## PdAgSn4 (P4/mmm), (101) slab, 11.4 Å thick
r2SCAN+SOC results
remark: doubtful
average DOS within approximately ±0.2 eV of the Fermi level: 0.435 states/eV per atom

## Hf2Au3, thin (110)-oriented layer, ~7 Å thick
r2SCAN results
average DOS within approximately ±0.2 eV of the Fermi level: 0.760 states/eV per atom

## IrNi (I4_1/amd), (001) slab, 5.6 Å thick
LDA results
remark: doubtful: it includes the strain energy of another functional's geometry
specific surface energy: 3.86 J m-2

## TaW2MoS8 (Cm), neutral S vacancy defect (site 4 of 8), supercell of 24 atoms
GFN1-xTB (tight binding) results
average DOS within approximately ±0.4 eV of the Fermi level: 0.121 states/eV per atom